Computed values

formula	symmetry	case	functional	remark	result
(1 1 1)-oriented NaCl-type TmAs surface	-	top layer a half-occupied layer of Tm, then As	r2SCAN meta-GGA	-	specific surface energy 1.94 J/m^2
Na2Te2O5	C2/c	C on O's site, site 8f at 0.15 0.5 0.25	HSE06 hybrid DFT	further charges may be stable	(2+/3+) level relative to the valence band maximum 0.35 eV; (2+/3+) level's depth below the conduction band minimum 3.74 eV; (2−/2+) level relative to the valence band maximum 2.85 eV; (2−/2+) level's depth below the conduction band minimum 1.24 eV
MgCaBaAsP	Cmc2_1	terbium atom occupying a calcium lattice site (Tb_Ca), growth conditions most conducive to defect formation	r²SCAN+rVV10 with HSE06 band edges	further charges may be stable	defect formation energy ΔHD,q (q = +1, EF = EV) -0.60 eV; defect formation energy ΔHD,q (q = 0, EF = EV) 0.69 eV
klebelsbergite (Sb4O10SH2)	-	antimony vacancy (V_Sb), Wyck. 4a, frac. coords. 0.1 0.41 0.16	r²SCAN with HSE06 band edges	-	number of unpaired electrons in the -2 charge state 1; number of unpaired electrons in the -3 charge state 0.00